At the r2SCAN+rVV10 level, the reaction PhCOOH → C7H5O2* + H* (by C-H scission; PhCOOH = benzoic acid) on bare Mo(110) (1.12 nm² cell) shows a Bader charge of the reacting Mo atom at the transition state of 0.32 e, a Bader charge of the reacting C atom at the transition state of -0.42 e and a Bader charge of the reacting H atom at the transition state of -0.16 e.